Computed values

| crystal | system | functional | remark | result |
|---|---|---|---|---|
| clean Mo(110) | reaction Ru(cymene)(chd) → Ru(chd)* + cymene* (Ru(cymene)(chd) = (1,3-cyclohexadiene)(p-cymene)ruthenium), surface cell area 1.12 nm² | RPBE//r2SCAN+rVV10 | not checked against measurements | ΔE, separated reactants → adsorbed products, annealed surface -0.67 eV |
| bare Ru(0001) | reaction C5H7N2* + H2 → IMe + H* at a full inhibitor layer of 1,3-dimethylimidazol-2-ylidene (bound by IMe → C5H7N2* + ½ H2; 3.8 per nm²), 1.57 nm² cell | RPBE//r2SCAN+rVV10 | r2SCAN+rVV10 missed its lab check on layers' densities and losses; a barrierless path may exist; the saddle may be that of another motion | E_TS − E_IS, with the adsorbed state as initial state (IS) 0.89 eV; ΔE_TS (vs. separated reactants) 0.90 eV; maximum barrier from a local minimum on the reaction path 0.48 eV |
| (-111) facet of monoclinic HfO2 bearing 2.3 terminal and 2.3 bridging hydroxyl (OH) groups per square nanometer | reaction O-H* + Hf(NMe2)4 → O-Hf(NMe2)3* + HNMe2 (Hf(NMe2)4 = tetrakis(dimethylamido)hafnium) at a full inhibitor layer of (dimethylamino)trimethylsilane (bound by SiMe3(NMe2) + H* → SiC3H9* + C2H7N; 3.1 per nm²), less one molecule per cell,, surface cell area 1.31 nm² | r2SCAN+rVV10 | not checked against measurements; a surface atom is drawn up, over an unknown barrier; other bonds change too; the reference layer relaxed to a lower form | E(separated products) − E(separated reactants) -1.37 eV |
| AlN(0001), with NH2 on three in four of the top Al atoms and NH3 on the rest, carrying the product of N-H* + Ru(EtCp)(dmpd) → N-Ru(EtCp)* + Hdmpd | H2 adsorbed, surface cell area 1.00 nm² | transition-state theory on r2SCAN+rVV10 | not checked against measurements; the polar slab has an unscreened field; the precursor's own reaction is doubtful | Arrhenius parameter E_a of molecular desorption at 250 °C 0.04 eV; lg(A/s⁻¹) for desorption of the undissociated molecule, T = 250 °C 12.0; log10 k_des (k_des in s⁻¹) for desorption of the intact molecule at 150 °C 11.5; log10 k_des (k_des in s⁻¹) for desorption of the intact molecule at 250 °C 11.6; log10 k_des (k_des in s⁻¹) for desorption of the intact molecule at 350 °C 11.7; log10 k_des (k_des in s⁻¹) for desorption of the intact molecule at 450 °C 11.7 |
| NiSi(010) without adsorbates, in the Pnma convention that takes b as the shortest axis | reaction Hf(NEtMe)4 → Hf(NEtMe)3* + NEtMe* (with further changes of bonds; Hf(NEtMe)4 = tetrakis(ethylmethylamido)hafnium), surface cell area 2.26 nm² | rev-vdW-DF2//r2SCAN+rVV10 | not checked against measurements; other bonds change too; the slab has a lower form | ΔE, separated reactants → adsorbed products, annealed surface -1.58 eV |
| bare W(110) | reaction [C2H6N]* + AlMe3 → Me* + [C2H6N]AlMe2 (AlMe3 = trimethylaluminium) at a full inhibitor layer of bis(dimethylamino)dimethylsilane (bound by SiMe2(NMe2)2 → SiC4H12N* + C2H6N*; 1.3 per nm²), 1.48 nm² cell, gas at 10 Pa | transition-state theory on rev-vdW-DF2//r2SCAN+rVV10 | not checked against measurements; from a constrained structure, not a true saddle; the top may be a constrained point on the way into the layer; with estimated vibrations | E_a(from adsorbed state, 250 °C) in the Arrhenius rate law 0.38 eV; log10[k(250 °C)/s⁻¹] for the adsorbed precursor state reacting 6.0; log10 of the probability of reaction per gas-surface collision at 250 °C -6.6 |
| clean TiN (100) facet | reaction [C4H9S]* + Mo(CO)6 → [C4H9S]Mo(CO)5* + CO at a full inhibitor layer of butanethiol (bound by BuSH → C4H9S* + ½ H2; 5.6 per nm²), less one molecule per cell,, 1.78 nm² slab cell, gas phase at 10 Pa | transition-state theory on r2SCAN+rVV10 | not checked against measurements; an unconfirmed saddle; the reference layer relaxed to a lower form; with estimated vibrations | log10 of the net rate per site in s⁻¹ at 150 °C, ignoring competing reactions -28.5; log10 of the net rate per site in s⁻¹ at 250 °C, ignoring competing reactions -23.4; log10 of the net rate per site in s⁻¹ at 350 °C, ignoring competing reactions -19.9 |
| amorphous SiO2 film surface with an areal OH density of 4.1/nm² | Mo(CO)6 adsorbed on a full inhibitor layer of (dimethylamino)dimethyl(octyl)silane (bound by SiMe2(nOct)(NMe2) + H* → SiC10H23* + C2H7N; 2.8 per nm²), less one molecule per cell,, surface cell area 1.45 nm² | r2SCAN+rVV10 | a better pose may have been missed; one patch of a glass that a learned potential made; the reference layer relaxed to a lower form; the slab has a lower form | nearest-neighbour distance from the molecule's O to inhibitor H 2.58 angstrom; Mo height of the precursor above the pristine layer's top heavy atom -1.3 angstrom; net QTAIM (Bader) charge of the adsorbed species -0.04 e |